| Formula | Case | Theory | Remark | Result |
|---|---|---|---|---|
| initially bare NbN(100), after adsorbing 10.3 H per nm² | reaction H(g) → H(surface), 0.78 nm² cell | rev-vdW-DF2//r2SCAN+rVV10 | not checked against measurements; a rebuilt layer, which a real surface needn't reach | average ΔE of reaction over the coverage range from zero to the present coverage -2.49 eV |
| initially bare Rh(111), after adsorbing 16.1 Br per nm² | reaction HBr(g) → Br(surface) + 1/2 H2(g), 0.75 nm² cell | rev-vdW-DF2//r2SCAN+rVV10 | r2SCAN+rVV10 missed its lab check; a rebuilt layer, which a real surface needn't reach; r2SCAN+rVV10's magnetism here may be an artefact | average ΔE of reaction over the coverage range from zero to the present coverage -0.63 eV |
| Pd(111) surface carrying 3.8 adsorbed oxygen atoms per nm², with no termination before adsorption | reaction H2O(g) → O(surface) + H2(g), 0.79 nm² cell | rev-vdW-DF2//r2SCAN+rVV10 | r2SCAN+rVV10 missed its lab check; its electronic state is in doubt; r2SCAN+rVV10's magnetism here may be an artefact | average ΔE of reaction over the coverage range from zero to the present coverage 1.02 eV |
| β-phase Si3N4(10-10) with 4.5 NH2 and 4.5 NH per nm² and 3.0 HCl per nm² adsorbed on it | reaction HCl(g) → HCl(surface, split or whole), 1.32 nm² cell | rev-vdW-DF2//r2SCAN+rVV10 | not checked against measurements | average ΔE of reaction over the coverage range from zero to the present coverage -1.26 eV; incremental reaction energy, averaged from 1.5 per nm² up to this coverage -1.15 eV |